Computed values

crystal; space group; functional; density of states within about 0.2 eV of the Fermi level [states/eV per atom]
Ag4Pd4Ge; I4/mmm, tetragonal; PBEsol+SOC; 0.403
ZrV2N; P4/nmm, tetragonal; LAK; 0.795